Calculated properties

* Mo_3/hydroxylated α-Al₂O₃(0001) with 15.3 μ-OH per nm², no reaction with the surface: r²SCAN+rVV10 (remark: this method missed its lab check; the flat form isn't level) energy of the heaped or upright form less the flat-lying form -0.01 eV
* a 5-atom Al cluster on Si(111), with one H on each top Si atom, unreacted with the surface: r²SCAN+rVV10 (remark: this method missed its lab check; a larger cell may hold a lower, longer shape; rests on an intact structure that is metastable against reacting with the surface; the heaped form may be barely stable, or a saddle) energy of the heaped or upright form less the flat-lying form -0.11 eV
* indium cluster (n = 5) on a monolayer WSe₂ support, no reaction with the surface: r²SCAN+rVV10 (remark: this method missed its lab check; a larger cell may hold a lower, longer shape) energy of the heaped or upright form less the flat-lying form 0.00 eV
* a 4-atom Ir cluster on W(110), unreacted with the surface: RPBE (remark: the same calculation in r2SCAN+rVV10 missed its lab check) energy of the heaped or upright form less the flat-lying form 2.81 eV
* W6 cluster on Ti(0001), no reaction with the surface: r²SCAN+rVV10 (remark: this method missed its lab check; rests on an intact structure that is metastable against reacting with the surface; the slab's magnetism may be an artefact) energy of the heaped or upright form less the flat-lying form 0.37 eV
* silver cluster (n = 2) on a monolayer MoS₂ support, no reaction with the surface: rev-vdW-DF2 (remark: the same calculation in r2SCAN+rVV10 missed its lab check) energy of the heaped or upright form less the flat-lying form 0.02 eV
* 6-atom Cu cluster on hydroxylated monoclinic HfO2(-111), with 2.3 terminal OH and 2.3 bridging OH per nm², no reaction with the surface: r²SCAN+rVV10 (remark: this method missed its lab check) energy of the heaped or upright form less the flat-lying form 0.03 eV
* W_4 cluster on α-cristobalite SiO₂(101) with 4.9 single silanols per nm², no reaction with the surface: r²SCAN+rVV10 (remark: this method missed its lab check; may include a change of the surface itself; rests on an intact structure that is metastable against reacting with the surface) energy of the heaped or upright form less the flat-lying form 0.24 eV
* a 3-atom Ru cluster on monolayer WS2, unreacted with the surface: r²SCAN+rVV10 (remark: this method missed its lab check) energy of the heaped or upright form less the flat-lying form 0.07 eV
* ZrN(100)-supported Ru_2 cluster (bare support), no reaction with the surface: r²SCAN+rVV10 (remark: this method missed its lab check; the program warned about an electronic state) energy of the heaped or upright form less the flat-lying form 2.10 eV
* Pd_2 supported on single-layer h-BN, no reaction with the surface: rev-vdW-DF2 (remark: the same calculation in r2SCAN+rVV10 missed its lab check; the program warned about an electronic state) energy of the heaped or upright form less the flat-lying form 0.68 eV
* Pd5 cluster on Mo(110), no reaction with the surface: PBEsol (remark: the same calculation in r2SCAN+rVV10 missed its lab check) energy of the heaped or upright form less the flat-lying form 1.65 eV